{"compound": "BaSiCl₅F", "space_group": "I4mm, No. 107", "method": "PET-MAD-S 1.6+D3(BJ) (machine-learned potential)", "remark": "doubtful: the cell and its end members may not have kept one structure", "energy relative to the composition-weighted average of BaSiF₆ and BaSiCl₆ in their Fm3̄m forms [meV atom⁻¹]": -6.357}